DFT results

- As substituting for Si at the Σ5 (001) twist grain boundary in diamond-cubic Si, substituting for Si 1.9 Å from the boundary plane, charge +1, one solute atom per 1.48 nm²: r2SCAN (remark: not checked against measurements; no finite-size charge correction) segregation energy from a substitutional site in bulk Si (negative if bound) -0.17 eV